Simulation summary

Within PET-OMat-S (machine-learned potential), Mg substituting for Pd (site 2 of 3) in vysotskite (PdS) in P42/m (1 in 16) is found to have a ΔE_sub of -1.36 eV. Within PET-MAD-S 1.6 (machine-learned potential), Ge11C in C2 is found to have a ΘD (elastic) of 337.8 K. Within BEEF-vdW, Br5 Cl1 Cs2 Ir1(100) surface in I4mm (film thickness 3.7 Å) is found to have a work function of 5.95 eV. A (010)-oriented slab of Al2 Ge2 Sr3 (thickness ≈ 7 Å, In substituted for the outermost Al) was studied in DFT (PBEsol), where its work function equals 3.30 eV.